## Ti4AlSi3 (Pm, #6), -1.6% biaxial strain in the (010) plane
r²SCAN results
lattice parameter along the a axis: 4.981 Å
unit cell dimension b: 3.701 Å
c-axis length: 6.495 Å
ρ: 4.199 g/cm3
average nearest-neighbor distance: 2.489 Å
shortest bond length from Si to its first coordination sphere: 2.409 Å

## Ba3MgP2O (P4/mmm, #123)
PBE0 results
calculated bandgap: 1.84 eV